When a polar o-phase (Pca21) Hf₀.₅Zr₀.₅O₂ (010) film with 4 layers of metal ions and vacuum on both sides (c as the polar axis, Hf layers alternating with Zr layers, each surface carrying 2 adsorbed H₂O per 27 Å²) is calculated with r2SCAN+rVV10 (remark: not checked against measurements), the energy with respect to the bulk monoclinic (P21/c) phase and isolated H₂O at 0 K is -17.8 meV per cation.